1. Ba2TiSe4 in P21/m, Se vacancy: r²SCAN, against HSE06's band edges position of the defect's donor level below E$_{CBM}$ 0.51 eV
2. C$_{2}$S$_{2}$F$_{4}$ in Pbca, no. 61, As$_{\mathrm{S}}$: r²SCAN+rVV10, against HSE06's band edges (remark: relaxed again to a volume 10% smaller than its try's) position of the defect's donor level below E$_{CBM}$ 4.24 eV, acceptor ionization energy ΔE$_{A}$ from the valence band edge 3.56 eV, distance of the deepest charge transition level from the closer band edge 0.99 eV, defect PL peak position 2.99 eV, classical capture barrier height in the configuration coordinate diagram 3.92 eV